Computed values

Ag2GaBSe4 [I-4, #82] by r2SCAN+rVV10 (remark: without LO-TO splitting) => highest phonon wavenumber at q = 0 (without LO–TO splitting) 545 1/cm
Ac3CuGeO7 [P63] by r2SCAN (remark: without LO-TO splitting) => highest phonon wavenumber at q = 0 (without LO–TO splitting) 742 1/cm
CsRb2I6Br [C2/m, #12] by r2SCAN+rVV10 (remark: without LO-TO splitting) => highest phonon wavenumber at q = 0 (without LO–TO splitting) 151 1/cm
YPaPoO6 [C2/m] by r2SCAN (remark: without LO-TO splitting) => highest phonon wavenumber at q = 0 (without LO–TO splitting) 628 1/cm
Ca6Ti5GeO18 [P21] by r2SCAN (remark: without LO-TO splitting) => highest phonon wavenumber at q = 0 (without LO–TO splitting) 819 1/cm
AcBiBr6 [P-6, #174] by r2SCAN+rVV10 (remark: without LO-TO splitting) => highest phonon wavenumber at q = 0 (without LO–TO splitting) 158 1/cm
arsenopyrite-type RuSbTe by r2SCAN+rVV10 (remark: without LO-TO splitting) => highest phonon wavenumber at q = 0 (without LO–TO splitting) 258 1/cm
B2O3 [P32, #145] by PBEsol (remark: without LO-TO splitting) => highest phonon wavenumber at q = 0 (without LO–TO splitting) 1262 1/cm
LiAl2Se3I [Cm] by r2SCAN+rVV10 (remark: without LO-TO splitting) => highest phonon wavenumber at q = 0 (without LO–TO splitting) 419 1/cm
Li3(N3)Br2 [C2/m, #12] by r2SCAN (remark: without LO-TO splitting) => highest phonon wavenumber at q = 0 (without LO–TO splitting) 2188 1/cm
TlPaO4 [P4/nbm, #125] by PBEsol (remark: without LO-TO splitting) => highest phonon wavenumber at q = 0 (without LO–TO splitting) 613 1/cm
Zn3B7O13Cl boracite by r2SCAN+rVV10 (remark: without LO-TO splitting) => highest phonon wavenumber at q = 0 (without LO–TO splitting) 1392 1/cm
Sb2(AsO4)(PO4) [Pm] by r2SCAN (remark: without LO-TO splitting) => highest phonon wavenumber at q = 0 (without LO–TO splitting) 1057 1/cm
RbNaCuI3 [Cmcm, #63] by r2SCAN+rVV10 (remark: without LO-TO splitting) => highest phonon wavenumber at q = 0 (without LO–TO splitting) 182 1/cm
Na2Be3Al2F14 [P21/m, #11] by r2SCAN+rVV10 (remark: without LO-TO splitting) => highest phonon wavenumber at q = 0 (without LO–TO splitting) 947 1/cm
NaBaLuF6 [I-4, #82] by r2SCAN (remark: without LO-TO splitting) => highest phonon wavenumber at q = 0 (without LO–TO splitting) 499 1/cm
Na2LiNbO4 [P2/c] by r2SCAN (remark: without LO-TO splitting) => highest phonon wavenumber at q = 0 (without LO–TO splitting) 778 1/cm
Tc5ZnGa3Si6 [Cm, #8] by r2SCAN (remark: without LO-TO splitting) => highest phonon wavenumber at q = 0 (without LO–TO splitting) 450 1/cm
BeSn(PO4)2 [P-4] by r2SCAN+rVV10 (remark: without LO-TO splitting) => highest phonon wavenumber at q = 0 (without LO–TO splitting) 1197 1/cm
BaAg2GeS4 [I222] by r2SCAN+rVV10 (remark: without LO-TO splitting) => highest phonon wavenumber at q = 0 (without LO–TO splitting) 391 1/cm
KNa2AgBr4 [P4/mmm, #123] by r2SCAN+rVV10 (remark: without LO-TO splitting) => highest phonon wavenumber at q = 0 (without LO–TO splitting) 214 1/cm
NaI2F [P-6m2, #187] by r2SCAN (remark: without LO-TO splitting) => highest phonon wavenumber at q = 0 (without LO–TO splitting) 203 1/cm
hexagonal SmPO4 by r2SCAN (remark: without LO-TO splitting) => highest phonon wavenumber at q = 0 (without LO–TO splitting) 1115 1/cm
LiYRuH6 [F-43m, #216] by r2SCAN (remark: without LO-TO splitting) => highest phonon wavenumber at q = 0 (without LO–TO splitting) 1924 1/cm